First-principles data

MgZnTi2O6 [R3, no. 146] (-0.5% (0001) biaxial strain) was studied in DFT-PBE, where its strain perpendicular to the (0001) plane equals 0.368 %.
Within DFT-PBE, 4H-Ge (-1.5% (0001) biaxial strain) is found to have a strain perpendicular to the (0001) plane of 0.534 %.
Within rev-vdW-DF2, WSeTe [P3m1, no. 156] (-2.4% (0001) biaxial strain) is found to have a strain perpendicular to the (0001) plane of 1.173 %.
WHfS4 [P-6m2] (+0.8% biaxial strain in the (0001) plane) was studied in rev-vdW-DF2, where its strain perpendicular to the (0001) plane equals -0.306 %.
GeSi2 [P-3m1, no. 164] (+2% (0001) biaxial strain) was studied in DFT-PBEsol, where its strain perpendicular to the (0001) plane equals -0.789 %.
Within DFT-PBEsol, MnRuAs [P-62m, no. 189] (+1.5% (0001) biaxial strain) is found to have a strain perpendicular to the (0001) plane of -1.759 %.
HgZnS2 [P3m1, no. 156] (-1% (0001) biaxial strain) was studied in DFT (LDA), where its strain perpendicular to the (0001) plane equals 0.791 %.
beta-Si3N4 (+1.5% (0001) biaxial strain) was studied in DFT-PBE, where its strain perpendicular to the (0001) plane equals -0.553 %.
MoSTe [P3m1] (+1.6% biaxial strain in the (0001) plane) was studied in PBE+D3(BJ), where its strain perpendicular to the (0001) plane equals -0.682 %.
ScInGa2O6 [R3] (+0.8% biaxial strain in the (0001) plane) was studied in DFT-PBEsol, where its strain perpendicular to the (0001) plane equals -0.714 %.
InGaN2 [R3m] (-3.6% biaxial strain in the (0001) plane) was studied in DFT-PBE, where its strain perpendicular to the (0001) plane equals 1.892 %.
Within PBE+D3(BJ), W2Mo2Se7Te [P3m1, no. 156] (+1% (0001) biaxial strain) is found to have a strain perpendicular to the (0001) plane of -0.398 %.